{"compound": "MgPd6Ga8 intermetallic", "space_group": "R-3, no. 148", "system": "(10-11) slab, 11.8 Å thick layer", "method": "r²SCAN", "work function [eV]": 4.5}